Calculations on a neutral Ti vacancy in Ti5Si4 [Pnma] with DFT (r2SCAN) yield an E_vac (least electronegative species) of 2.94 eV and a vacancy-induced change in total magnetic moment of 0.00 μB.